r²SCAN+rVV10 gives La3PTe2 (space group Immm, no. 71) a colour CIELAB (L*) of 53, a colour CIELAB (a*) of -7, a colour CIELAB (b*) of -9 and a colour CIELAB (C*) of 11.
r2SCAN meta-GGA gives RuSbTe (space group Pmn21, no. 31) a colour CIELAB (L*) of 73, a colour CIELAB (a*) of -2, a colour CIELAB (b*) of -3 and a colour CIELAB (C*) of 4.
r²SCAN+rVV10 predicts that SiBiP (space group P3m1, no. 156) has a colour CIELAB (L*) of 65, a colour CIELAB (a*) of -6, a colour CIELAB (b*) of -8 and a colour CIELAB (C*) of 10.
r2SCAN meta-GGA gives Y2Rh3Ir (space group R-3m, no. 166) a colour CIELAB (L*) of 84, a colour CIELAB (a*) of 4, a colour CIELAB (b*) of 2 and a colour CIELAB (C*) of 4.
r2SCAN meta-GGA predicts that Y4PtIn (space group F-43m) has a colour CIELAB (L*) of 78, a colour CIELAB (a*) of -5, a colour CIELAB (b*) of -2 and a colour CIELAB (C*) of 6.
r2SCAN meta-GGA predicts that Ni3Cu (space group Cmmm) has a colour CIELAB (L*) of 86, a colour CIELAB (a*) of 0.00, a colour CIELAB (b*) of 3 and a colour CIELAB (C*) of 3.
r2SCAN meta-GGA gives Ti2CuAs3 (space group P-4m2, no. 115) a colour CIELAB (L*) of 74, a colour CIELAB (a*) of 4, a colour CIELAB (b*) of -5 and a colour CIELAB (C*) of 6.
r2SCAN meta-GGA predicts that ScIr4ZnGa2 (space group P4/mmm, no. 123) has a colour CIELAB (L*) of 74, a colour CIELAB (a*) of -2, a colour CIELAB (b*) of -5 and a colour CIELAB (C*) of 5.
r2SCAN meta-GGA gives TmNi2B2C (space group I4/mmm, no. 139) a colour CIELAB (L*) of 76, a colour CIELAB (a*) of 4, a colour CIELAB (b*) of 0.00 and a colour CIELAB (C*) of 4.
r2SCAN meta-GGA gives MgAg2Ga (space group Fm-3m, no. 225) a colour CIELAB (L*) of 82, a colour CIELAB (a*) of -2, a colour CIELAB (b*) of -4 and a colour CIELAB (C*) of 5.
r2SCAN meta-GGA predicts that VCoB3 (space group Cmcm) has a colour CIELAB (L*) of 77, a colour CIELAB (a*) of 2, a colour CIELAB (b*) of -1 and a colour CIELAB (C*) of 2.
r2SCAN meta-GGA predicts that TiTa2Nb (space group P4/mmm, no. 123) has a colour CIELAB (L*) of 72, a colour CIELAB (a*) of 13, a colour CIELAB (b*) of -1 and a colour CIELAB (C*) of 13.
r2SCAN meta-GGA predicts that NbRh5Ge (space group P4/mmm) has a colour CIELAB (L*) of 80, a colour CIELAB (a*) of -2, a colour CIELAB (b*) of -6 and a colour CIELAB (C*) of 6.
r2SCAN meta-GGA gives Zr3InN (space group Pmmm, no. 47) a colour CIELAB (L*) of 77, a colour CIELAB (a*) of 1, a colour CIELAB (b*) of 2 and a colour CIELAB (C*) of 2.
r2SCAN meta-GGA predicts that Nb2RuAu (space group I4/mmm) has a colour CIELAB (L*) of 84, a colour CIELAB (a*) of -2, a colour CIELAB (b*) of 4 and a colour CIELAB (C*) of 5.
r2SCAN meta-GGA predicts that LaPd4GaAl2 (space group R-3m) has a colour CIELAB (L*) of 81, a colour CIELAB (a*) of 7, a colour CIELAB (b*) of 16 and a colour CIELAB (C*) of 18.
r2SCAN meta-GGA gives ordered SrPd2Sn0.5Ge1.5 (space group P-4m2, no. 115) a colour CIELAB (L*) of 85, a colour CIELAB (a*) of -5, a colour CIELAB (b*) of 18 and a colour CIELAB (C*) of 19.
r2SCAN meta-GGA gives Ti2GaAl2 (space group P4/m, no. 83) a colour CIELAB (L*) of 76, a colour CIELAB (a*) of 0.00, a colour CIELAB (b*) of 2 and a colour CIELAB (C*) of 2.
r2SCAN meta-GGA predicts that PtCuIn4 (space group P4/mmm, no. 123) has a colour CIELAB (L*) of 82, a colour CIELAB (a*) of 4, a colour CIELAB (b*) of -7 and a colour CIELAB (C*) of 8.
r2SCAN meta-GGA gives Cu4AuGa (space group Pmmn) a colour CIELAB (L*) of 84, a colour CIELAB (a*) of 8, a colour CIELAB (b*) of 10 and a colour CIELAB (C*) of 13.
r2SCAN meta-GGA predicts that Zr3NiGa3 (space group C2/m, no. 12) has a colour CIELAB (L*) of 73, a colour CIELAB (a*) of 2, a colour CIELAB (b*) of 3 and a colour CIELAB (C*) of 4.
r2SCAN meta-GGA gives SrY3Pt8 (space group P3m1, no. 156) a colour CIELAB (L*) of 78, a colour CIELAB (a*) of 1, a colour CIELAB (b*) of 0.00 and a colour CIELAB (C*) of 1.
r2SCAN meta-GGA gives Ir4SnSi3 (space group Pm) a colour CIELAB (L*) of 71, a colour CIELAB (a*) of 0.00, a colour CIELAB (b*) of -2 and a colour CIELAB (C*) of 2.
r2SCAN meta-GGA predicts that SrMgRh4 (space group F-43m, no. 216) has a colour CIELAB (L*) of 86, a colour CIELAB (a*) of 2, a colour CIELAB (b*) of 7 and a colour CIELAB (C*) of 7.